Simulation summary

Within r²SCAN, ordered W0.6Mo0.4C in P-6m2 is found to have a resistivity ρ at 300 K of 11.1 micro-ohm cm.
Within r²SCAN, ordered Zr2Al0.5Ga0.5 in I422 is found to have a resistivity ρ at 300 K of 43.9 micro-ohm cm.
Within r²SCAN, NiIn2 in Fm-3m is found to have a resistivity ρ at 300 K of 4.9 micro-ohm cm.
Within r²SCAN, Cu6ZnGe in P-6m2 is found to have a resistivity ρ at 300 K of 7.1 micro-ohm cm.
PtCu6Zn in P4/mmm was studied in r²SCAN, where its resistivity ρ at 300 K equals 4.9 micro-ohm cm.
Within GGA-PBEsol, MgTaGe in P4/nmm is found to have a resistivity ρ at 300 K of 20.6 micro-ohm cm.
hexagonal molybdenum phosphide was studied in GGA-PBEsol, where its resistivity ρ at 300 K equals 10.2 micro-ohm cm.
Within GGA-PBEsol, TaTi2Al4 in I4/mmm is found to have a resistivity ρ at 300 K of 37.6 micro-ohm cm.
Within r²SCAN, Nb5Ta2 in R-3m is found to have a resistivity ρ at 300 K of 23.5 micro-ohm cm.
Within GGA-PBEsol, Zr3AuZn2 in P4mm is found to have a resistivity ρ at 300 K of 52.0 micro-ohm cm.
Within r²SCAN, ZnTi5 in P-6m2 is found to have a resistivity ρ at 300 K of 62.5 micro-ohm cm.
In2GaTe2Se in P-3m1 ((11-20) in-plane biaxial strain of -1.5%) was studied in r²SCAN, where its resistivity ρ at 300 K equals 35.3 micro-ohm cm.
Within GGA-PBEsol, WNbGe2Si2 in Cm is found to have a resistivity ρ at 300 K of 15.7 micro-ohm cm.
Within r²SCAN, MoAl7 in P2/m is found to have a resistivity ρ at 300 K of 24.5 micro-ohm cm.
Ti2PdN in P6_3/mmc was studied in r²SCAN, where its resistivity ρ at 300 K equals 35.2 micro-ohm cm.
NbCoP in P-62m was studied in r²SCAN, where its resistivity ρ at 300 K equals 97.9 micro-ohm cm.
Within r²SCAN, Mo3Nb in Cmcm (constrained to the Ta3Nb lattice) is found to have a resistivity ρ at 300 K of 7.2 micro-ohm cm.
Ba2ZnSi in R3m (constrained to the Ba2AuSi lattice) was studied in GGA-PBEsol (remark: doubtful), where its resistivity ρ at 300 K equals 104.1 micro-ohm cm.
RhPdCu6 in P4/mmm (constrained to the RhNiCu6 lattice) was studied in r²SCAN, where its resistivity ρ at 300 K equals 6.1 micro-ohm cm.
Within GGA-PBEsol, TaNb2Pt3 in P4/mmm is found to have a resistivity ρ at 300 K of 10.2 micro-ohm cm.
TiZn2Sb in I-4m2 (constrained to the ZrZn2Sb lattice) was studied in r²SCAN, where its resistivity ρ at 300 K equals 43.0 micro-ohm cm.
TiWC in Cm was studied in r²SCAN, where its resistivity ρ at 300 K equals 56.3 micro-ohm cm.
TaInS2 in P-6m2 (under uniaxial strain of +2.4% in the [0001] direction, other dimensions fixed) was studied in r²SCAN, where its resistivity ρ at 300 K equals 43.1 micro-ohm cm.
Within GGA-PBEsol, IrAl2 in Fm-3m is found to have a resistivity ρ at 300 K of 8.7 micro-ohm cm.
Within r²SCAN, LaB2C2 in P4/mbm is found to have a resistivity ρ at 300 K of 14.4 micro-ohm cm.
Within GGA-PBEsol, Ti2Si in Immm is found to have a resistivity ρ at 300 K of 35.3 micro-ohm cm.
Within r²SCAN, ordered Ba0.5Ca0.5 in P6_3/mmc (constrained to the BaSr lattice) is found to have a resistivity ρ at 300 K of 66.7 micro-ohm cm.
Within GGA-PBEsol, ZrTiMoPd in F-43m (constrained to the ZrTiMoCu lattice) is found to have a resistivity ρ at 300 K of 11.6 micro-ohm cm.
MoWAl in Fmm2 was studied in r²SCAN, where its resistivity ρ at 300 K equals 55.2 micro-ohm cm.
Within r²SCAN, Y4SbS3 in I4/mmm is found to have a resistivity ρ at 300 K of 40.6 micro-ohm cm.
Within r²SCAN, HfZrCSe in P6_3mc (constrained to the HfZrCS lattice) is found to have a resistivity ρ at 300 K of 13.3 micro-ohm cm.
Ti3Mo2 in R-3m was studied in r²SCAN, where its resistivity ρ at 300 K equals 55.7 micro-ohm cm.